First-principles data

According to PBEsol on rescaled r²SCAN geometries, the Mn-C pair (Mn on Cu's site and interstitial C) in Cu in Fm-3m (108-site supercell, 3.08 Å apart, sharing 3 host neighbours, C beside 6 Cu) (remark: not checked against measurements) has a binding energy Eb (positive values indicate an attractive interaction) of 0.030 eV.